First-principles data

## RuSi (No. 221)
DFT-r2SCAN results
remark: not checked against measurements
bulk ballistic conductance per area at 300 K (along [1-10]): 0.431 ×10¹⁵ S/m²